O substituting for Se beside an empty Se site in the other Se sublayer of an unsupported 2H-WSe2 monolayer was studied in rev-vdW-DF2 (remark: a lower bound, as the guest's own compounds aren't counted; not checked against measurements), where its formation energy in charge state 0, W-rich conditions, with O in equilibrium with O2 gas equals -0.82 eV and its formation energy in charge state 0, Se-rich conditions, with O in equilibrium with O2 gas equals 0.66 eV.